Calculations on a Zn atom (bonded to 4 O; 3.95 Å from the defect) at an O vacancy holding one H (charge +1; as H on metal; the missing O was bonded to 2 In, 1 Ga and 1 Zn; nearest metals Zn at 2.1 Å, Ga at 2.2 Å, In at 2.6 Å, In at 2.7 Å and Ga at 3.3 Å) in InGaZnO₄ (amorphous, low density, 4.75 g/cm³) with r²SCAN (remark: such values missed their lab check; a learned potential made the glass) yield a ⁶⁷Zn quadrupole coupling constant (C_Q) of 32.0 MHz and an EFG tensor asymmetry of 0.18.